DFT results

Calculations on the reaction CH3CHCH2* → CH3CHCH* + H* on Si/Ti-terminated C54-TiSi2(131) (axes a < b < c) with rev-vdW-DF2 yield a C-H distance in the transition state (breaking bond) of 1.58 Å, a magnitude of the transition state's imaginary frequency (rigid slab) of 846 cm-1, a net Bader charge on the adsorbate in the transition state of -1.75 e and a zero-point correction to the forward barrier of -0.17 eV.
With rev-vdW-DF2, we obtain for the reaction Mo(CH2CHCH2)Cp(CO)2* + O* → Mo(CH2CHCH)Cp(CO)2* + OH* on Mo(110) precovered with 9.1 O per nm² (1.75 nm² cell) (remark: the layer rearranges into a higher form than its reference, and a lower one may exist) a C-H distance in the transition state (breaking bond) of 1.52 Å, a H-O distance in the transition state (forming bond) of 1.22 Å, a magnitude of the transition state's imaginary frequency (rigid slab) of 1534 cm-1, a net Bader charge on the adsorbate in the transition state of -3.05 e and a zero-point correction to the forward barrier of -0.11 eV.
Calculations on the reaction CH2C* + O* → CHC* + OH* on Rh(100) with rev-vdW-DF2 yield a C-H distance in the transition state (breaking bond) of 1.30 Å, a H-O distance in the transition state (forming bond) of 1.42 Å, a magnitude of the transition state's imaginary frequency (rigid slab) of 1167 cm-1, a net Bader charge on the adsorbate in the transition state of -1.08 e and a zero-point correction to the forward barrier of -0.16 eV.
Calculations on the reaction tmm* → CH2C(CH)CH2* + H* on Al/Ru-terminated RuAl(110) (tmm: trimethylenemethane) with rev-vdW-DF2 yield a C-H distance in the transition state (breaking bond) of 1.59 Å, a magnitude of the transition state's imaginary frequency (rigid slab) of 807 cm-1, a net Bader charge on the adsorbate in the transition state of -0.97 e and a zero-point correction to the forward barrier of -0.18 eV.
With rev-vdW-DF2, we obtain for the dissociation of adsorbed CH3CH2OH into adsorbed CH2CH2OH and H on F-precovered Ru(0001) (11.8 F atoms per nm²) (in-plane cell area 1.02 nm²) (remark: the barrier may be too high, as the path starts above the reactants' lowest state) a C-H distance in the transition state (breaking bond) of 1.78 Å, a magnitude of the transition state's imaginary frequency (rigid slab) of 522 cm-1, a net Bader charge on the adsorbate in the transition state of 0.16 e and a zero-point correction to the forward barrier of -0.13 eV.
Calculations on the elementary step CH3CH2CH2N(CH3)CH3* → CH3CHCH2N(CH3)CH3* + H* on the Al/Cu-terminated θ-CuAl2(101) surface with rev-vdW-DF2 yield a C-H distance in the transition state (breaking bond) of 1.61 Å, a magnitude of the transition state's imaginary frequency (rigid slab) of 889 cm-1, a net Bader charge on the adsorbate in the transition state of -0.59 e and a zero-point correction to the forward barrier of -0.18 eV.
Calculations on the reaction ScCp2Cl* → Sc(cyclo[CCHCHCHCH])CpCl* + H* on Al/Sc-terminated Al3Sc(111) precovered with 10.3 Sc per nm² (in-plane cell area 2.03 nm²) with rev-vdW-DF2 (remark: the surface itself rearranges) yield a C-H distance in the transition state (breaking bond) of 1.33 Å, a magnitude of the transition state's imaginary frequency (rigid slab) of 245 cm-1 and a zero-point correction to the forward barrier of -0.17 eV.
With rev-vdW-DF2, we obtain for the reaction (Cp)* → cyclo[CCHCHCHCH]* + H* on Al/Cu-terminated η2-CuAl(001) (axes b < c < a) a C-H distance in the transition state (breaking bond) of 1.66 Å, a magnitude of the transition state's imaginary frequency (rigid slab) of 1067 cm-1, a net Bader charge on the adsorbate in the transition state of -1.29 e and a zero-point correction to the forward barrier of -0.20 eV.
Calculations on the reaction cyclo[C(CH2)CHCCHCH]* → cyclo[C(CH2)CCCHCH]* + H* on Al-terminated D023-ZrAl3(110) with rev-vdW-DF2 yield a C-H distance in the transition state (breaking bond) of 1.73 Å, a magnitude of the transition state's imaginary frequency (rigid slab) of 966 cm-1, a net Bader charge on the adsorbate in the transition state of -3.04 e and a zero-point correction to the forward barrier of -0.15 eV.
Calculations on the reaction CoCp(CO)2* → Co(cyclo[CCHCHCHCH])(CO)2* + H* on Si-terminated CoSi2(111) precovered with 3.4 (Cp) per nm² (in-plane cell area 1.49 nm²) with rev-vdW-DF2 (remark: the barrier may be far too high, as the path may not begin at the reactant's lowest pose; the surface itself rearranges; the layer rearranges into a higher form than its reference, and a lower one may exist; the search may have missed a lower arrangement of the layer) yield a C-H distance in the transition state (breaking bond) of 1.58 Å, a magnitude of the transition state's imaginary frequency (rigid slab) of 1163 cm-1, a net Bader charge on the adsorbate in the transition state of -2.30 e and a zero-point correction to the forward barrier of -0.19 eV.
With rev-vdW-DF2, we obtain for the elementary step cyclo[CCHCH2CHCCHCH2CH]* → cyclo[CCCH2CHCCHCH2CH]* + H* on the Pt(111) surface a C-H distance in the transition state (breaking bond) of 1.51 Å, a magnitude of the transition state's imaginary frequency (rigid slab) of 858 cm-1, a net Bader charge on the adsorbate in the transition state of -0.05 e and a zero-point correction to the forward barrier of -0.14 eV.
With rev-vdW-DF2, we obtain for the reaction Ru(dmbd)* → Ru(CH3C(CH)C(CH2)CH3)* + H* on Ru/Si-terminated CsCl-type RuSi(110) precovered with 14.4 Si per nm² (0.97 nm² cell, dmbd: 2,3-dimethylbutadiene) (remark: the barrier may be too high, as the path starts above the reactants' lowest state; the surface itself rearranges; the layer rearranges into a higher form than its reference, and a lower one may exist; the barrier may be too low, as DFT didn't follow the whole path) a C-H distance in the transition state (breaking bond) of 1.57 Å, a magnitude of the transition state's imaginary frequency (rigid slab) of 847 cm-1, a net Bader charge on the adsorbate in the transition state of -1.08 e and a zero-point correction to the forward barrier of -0.14 eV.
With rev-vdW-DF2, we obtain for CHCHCCHCH* + O* → CHCHCCHC* + OH* on Ir(100) a C-H distance in the transition state (breaking bond) of 1.42 Å, a H-O distance in the transition state (forming bond) of 1.22 Å, a magnitude of the transition state's imaginary frequency (rigid slab) of 1432 cm-1, a net Bader charge on the adsorbate in the transition state of -1.22 e and a zero-point correction to the forward barrier of -0.14 eV.
Calculations on the reaction CCHCHCHC* → CCHCHCC* + H* on Al/Ir-terminated IrAl(110) precovered with 15.6 Al per nm² (1.02 nm² cell) with rev-vdW-DF2 (remark: the surface itself rearranges) yield a C-H distance in the transition state (breaking bond) of 1.59 Å, a magnitude of the transition state's imaginary frequency (rigid slab) of 1023 cm-1 and a zero-point correction to the forward barrier of -0.21 eV.
Calculations on the reaction Mo((CH3)3CN)2(N(CH3)2)2* → Mo(CH3C(CH2)(CH3)N)((CH3)3CN)(N(CH3)2)2* + H* on Si-terminated tetragonal MoSi2(112) precovered with 4.8 CH3 per nm² (1.65 nm² cell) with rev-vdW-DF2 (remark: the surface itself rearranges; the layer rearranges into a higher form than its reference, and a lower one may exist) yield a C-H distance in the transition state (breaking bond) of 1.65 Å, a magnitude of the transition state's imaginary frequency (rigid slab) of 997 cm-1, a net Bader charge on the adsorbate in the transition state of -1.21 e and a zero-point correction to the forward barrier of -0.04 eV.
With rev-vdW-DF2, we obtain for the reaction cyclo[C(CH2CH3)CH2CH2CHCH]* → EtCpH* + H* on Al-terminated NiAl(100) (EtCpH: 1-ethylcyclopentadiene) (remark: the barrier may be too low, as DFT didn't follow the whole path) a C-H distance in the transition state (breaking bond) of 1.92 Å, a magnitude of the transition state's imaginary frequency (rigid slab) of 370 cm-1, a net Bader charge on the adsorbate in the transition state of -2.16 e and a zero-point correction to the forward barrier of -0.14 eV.